| compound | case | method | remark | change in enthalpy on reaction, ΔH, at 298 K [eV] |
|---|---|---|---|---|
| reaction RuCp2(g) + 20 H2O(g) → Ru(s) + 10 CO2(g) + 25 H2(g) | - | ωB97M(2) with measured sublimation enthalpies | the same calculation in ωB97M-V missed its lab check | 7.22 |
| reaction MoOCl4(g) + 2 chd(g) → Mo(s) + 2 C6H6(g) + 1/2 O2(g) + 4 HCl(g) | chd: 1,3-cyclohexadiene | ωB97M(2) with measured sublimation enthalpies | the same calculation in ωB97M-V missed its lab check | 1.55 |
| reaction RhH(CO)4(g) → Rh(s) + 4 CO(g) + 1/2 H2(g) | - | ωB97M-V with measured sublimation enthalpies | this method missed its lab check | 0.61 |